crystal	symmetry	method	single-crystal elastic constant C33 [GPa]	single-crystal elastic constant C44 [GPa]	single-crystal elastic constant C66 [GPa]
CoP	Pnma	optB88-vdW	304	109	109
diaspore (AlO(OH))	Pnma	RPBE	206	86.1	110
Fe2P	P-62m, No. 189	RPBE	297	101	96.3
AlO3Sm	Pnma, No. 62	optB88-vdW	379	140	144